First-principles data

When Y6Si2SbTe3 (C2/m) is calculated with r2SCAN+rVV10, the Bader volume averaged over Y sites is 16.7 Å3, the Bader volume averaged over Si sites is 36.0 Å3, the Bader volume averaged over Sb sites is 40.3 Å3 and the Bader volume averaged over Te sites is 41.1 Å3.

We ran DFT-r2SCAN on Al$_{2}$LaRh$_{2}$ (I4/mmm) and found that its Bader volume averaged over La sites is 21.2 Å3, its Bader volume averaged over Rh sites is 27.2 Å3 and its Bader volume averaged over Al sites is 9.6 Å3.

We ran DFT-r2SCAN on La$_{5}$PPb$_{3}$ (P6$_{3}$/mcm) and found that its Bader volume averaged over La sites is 26.0 Å3, its Bader volume averaged over Pb sites is 45.9 Å3 and its Bader volume averaged over P sites is 28.5 Å3.

When K3PaGe2O8 (P-3m1) is calculated with DFT-r2SCAN, the Bader volume averaged over K sites is 19.4 Å3, the Bader volume averaged over Pa sites is 15.4 Å3, the Bader volume averaged over Ge sites is 8.4 Å3 and the Bader volume averaged over O sites is 17.1 Å3.

When Au$_{5}$Ca$_{8}$Pd (I$\bar{4}$) is calculated with DFT-r2SCAN, the Bader volume averaged over Ca sites is 15.0 Å3, the Bader volume averaged over Pd sites is 40.2 Å3 and the Bader volume averaged over Au sites is 41.3 Å3.

We ran r2SCAN+rVV10 on ZnIrCl6 (C2) and found that its Bader volume averaged over Zn sites is 10.2 Å3, its Bader volume averaged over Ir sites is 13.9 Å3 and its Bader volume averaged over Cl sites is 25.8 Å3.

When Ba$_{2}$Cu$_{15}$Pd$_{2}$ (R$\bar{3}$m) is calculated with DFT-r2SCAN, the Bader volume averaged over Ba sites is 22.7 Å3, the Bader volume averaged over Pd sites is 16.4 Å3 and the Bader volume averaged over Cu sites is 13.8 Å3.

We ran DFT-r2SCAN on FeNi$_{4}$Zn$_{5}$ (P4/mmm) and found that its Bader volume averaged over Fe sites is 12.7 Å3, its Bader volume averaged over Ni sites is 11.9 Å3 and its Bader volume averaged over Zn sites is 11.5 Å3.

We ran DFT-r2SCAN on NdCo₉Si₄ (I4/mcm, no. 140) and found that its Bader volume averaged over Nd sites is 17.5 Å3, its Bader volume averaged over Co sites is 11.6 Å3 and its Bader volume averaged over Si sites is 12.3 Å3.

When C$_{18}$H$_{14}$CuN$_{8}$O$_{8}$S$_{2}$ (P$\bar{1}$) is calculated with r2SCAN+rVV10, the Bader volume averaged over Cu sites is 9.9 Å3, the Bader volume averaged over C sites is 8.1 Å3, the Bader volume averaged over O sites is 16.3 Å3, the Bader volume averaged over N sites is 14.7 Å3, the Bader volume averaged over H sites is 3.9 Å3 and the Bader volume averaged over S sites is 25.4 Å3.

We ran DFT-r2SCAN on B$_{6}$Lu$_{2}$Re (Pbam) and found that its Bader volume averaged over Lu sites is 12.0 Å3, its Bader volume averaged over Re sites is 15.0 Å3 and its Bader volume averaged over B sites is 8.9 Å3.

We ran DFT-r2SCAN on Ag$_{2}$Cu (I4/mmm) and found that its Bader volume averaged over Cu sites is 12.3 Å3 and its Bader volume averaged over Ag sites is 16.9 Å3.

When KO$_{2}$Tb (R$\bar{3}$m) is calculated with DFT-r2SCAN, the Bader volume averaged over K sites is 18.6 Å3, the Bader volume averaged over Tb sites is 14.3 Å3 and the Bader volume averaged over O sites is 16.0 Å3.

We ran r2SCAN+rVV10 on Cs₂NaAlBi₂ (Ibam, no. 72) and found that its Bader volume averaged over Cs sites is 43.5 Å3, its Bader volume averaged over Na sites is 11.0 Å3, its Bader volume averaged over Al sites is 14.6 Å3 and its Bader volume averaged over Bi sites is 58.7 Å3.

When F$_{5}$Pu$_{2}$ (C2/c) is calculated with r2SCAN+U, the Bader volume averaged over Pu sites is 18.6 Å3 and the Bader volume averaged over F sites is 13.2 Å3.

We ran DFT-r2SCAN on Ca$_{11}$InP$_{9}$ (Iba2) and found that its Bader volume averaged over Ca sites is 14.2 Å3, its Bader volume averaged over In sites is 20.6 Å3 and its Bader volume averaged over P sites is 34.6 Å3.

When Ag$_{4}$AlAu$_{7}$ (P$\bar{3}$m1) is calculated with DFT-r2SCAN, the Bader volume averaged over Ag sites is 16.3 Å3, the Bader volume averaged over Au sites is 19.3 Å3 and the Bader volume averaged over Al sites is 7.0 Å3.

We ran DFT-r2SCAN on LaPdPt$_{2}$Sn$_{3}$Y$_{2}$ (Amm2) and found that its Bader volume averaged over La sites is 20.8 Å3, its Bader volume averaged over Y sites is 15.6 Å3, its Bader volume averaged over Pd sites is 21.5 Å3, its Bader volume averaged over Pt sites is 28.3 Å3 and its Bader volume averaged over Sn sites is 24.0 Å3.

We ran r2SCAN+rVV10 on C$_{20}$H$_{11}$Br$_{2}$NO$_{2}$ (P$\bar{1}$) and found that its Bader volume averaged over C sites is 10.0 Å3, its Bader volume averaged over H sites is 6.6 Å3, its Bader volume averaged over O sites is 15.0 Å3, its Bader volume averaged over N sites is 17.0 Å3 and its Bader volume averaged over Br sites is 35.8 Å3.

We ran DFT-r2SCAN on O$_{2}$Si (Imma) and found that its Bader volume averaged over Si sites is 2.7 Å3 and its Bader volume averaged over O sites is 18.4 Å3.

When O$_{8}$Sn$_{3}$Zn$_{2}$ (C2/m) is calculated with DFT-r2SCAN, the Bader volume averaged over Zn sites is 10.9 Å3, the Bader volume averaged over Sn sites is 10.1 Å3 and the Bader volume averaged over O sites is 13.6 Å3.

We ran r2SCAN+rVV10 on Rb3La2PaSe6 (C2/m) and found that its Bader volume averaged over Rb sites is 28.8 Å3, its Bader volume averaged over La sites is 22.9 Å3, its Bader volume averaged over Pa sites is 22.9 Å3 and its Bader volume averaged over Se sites is 39.7 Å3.

We ran DFT-r2SCAN on Ir$_{5}$Ti$_{4}$Y (P4/mmm) and found that its Bader volume averaged over Y sites is 14.4 Å3, its Bader volume averaged over Ti sites is 8.7 Å3 and its Bader volume averaged over Ir sites is 22.0 Å3.

We ran r2SCAN+rVV10 on C$_{20}$H$_{17}$NO$_{2}$ (P1) and found that its Bader volume averaged over C sites is 9.7 Å3, its Bader volume averaged over H sites is 6.6 Å3, its Bader volume averaged over O sites is 14.6 Å3 and its Bader volume averaged over N sites is 14.6 Å3.

We ran r2SCAN+rVV10 on Ag$_{3}$CuIn$_{4}$Te$_{8}$ (P$\bar{4}$) and found that its Bader volume averaged over Ag sites is 25.3 Å3, its Bader volume averaged over Cu sites is 17.5 Å3, its Bader volume averaged over In sites is 24.8 Å3 and its Bader volume averaged over Te sites is 40.9 Å3.

When Cu$_{3}$GeS$_{4}$ (I$\bar{4}$2m) is calculated with DFT-r2SCAN, the Bader volume averaged over Cu sites is 13.2 Å3, the Bader volume averaged over Ge sites is 13.4 Å3 and the Bader volume averaged over S sites is 22.7 Å3.

When AlBaMgSr (F$\bar{4}$3m) is calculated with DFT-r2SCAN, the Bader volume averaged over Ba sites is 32.3 Å3, the Bader volume averaged over Sr sites is 24.1 Å3, the Bader volume averaged over Mg sites is 37.0 Å3 and the Bader volume averaged over Al sites is 49.8 Å3.

When C$_{14}$H$_{28}$N$_{2}$O$_{12}$Zn (P$\bar{1}$) is calculated with r2SCAN+rVV10, the Bader volume averaged over N sites is 12.6 Å3, the Bader volume averaged over H sites is 3.5 Å3, the Bader volume averaged over Zn sites is 8.9 Å3, the Bader volume averaged over C sites is 8.8 Å3 and the Bader volume averaged over O sites is 17.7 Å3.

We ran DFT-r2SCAN on CaAu5Al2 (Immm) and found that its Bader volume averaged over Ca sites is 14.3 Å3, its Bader volume averaged over Au sites is 25.7 Å3 and its Bader volume averaged over Al sites is 7.1 Å3.

When AmO$_{6}$RuSr$_{2}$ (P2$_{1}$/c) is calculated with DFT-r2SCAN, the Bader volume averaged over Sr sites is 16.4 Å3, the Bader volume averaged over Am sites is 15.6 Å3, the Bader volume averaged over Ru sites is 10.5 Å3 and the Bader volume averaged over O sites is 13.3 Å3.

We ran r2SCAN+rVV10 on SbNS2Cl8 (P21/c) and found that its Bader volume averaged over Sb sites is 12.2 Å3, its Bader volume averaged over N sites is 16.1 Å3, its Bader volume averaged over S sites is 18.4 Å3 and its Bader volume averaged over Cl sites is 30.1 Å3.

When Tl3IrCl6 (P21/c) is calculated with r2SCAN+rVV10, the Bader volume averaged over Tl sites is 30.2 Å3, the Bader volume averaged over Ir sites is 14.8 Å3 and the Bader volume averaged over Cl sites is 28.0 Å3.